Simulation summary

compound; space group; system; method; remark; result
V2AgO6; #2; under an applied pressure of 6 GPa; DFT (PBEsol); -; "cell length a 3.560 Å; lattice parameter b 4.919 Å; c 6.467 Å; D_calc 5.211 g cm⁻³; average nearest-neighbour interatomic distance 1.762 Å; minimum first-shell coordination distance d_min of O 1.671 Å"
Mn5Sn6; #71; -; PBEsol+DMFT; not the ground state; theoretical band gap E_g 0.00 eV
Co7Pd2; #189; -; PET-OMat-S (machine-learned potential); -; lowest q = 0 optical phonon frequency ν_opt (minus sign if imaginary) 48.20 cm^-1
Ti2AlO; #194; -; r2SCAN meta-GGA; -; mean atomic volume 12.8 Å³ per atom